Calculated properties

According to rev-vdW-DF2, WOCl4 on the bare TiN(100) surface (non-dissociative adsorption, θ = 0.86 nm⁻²) has a min. d(O–Ti), adsorbate O to surface Ti of 2.04 Å.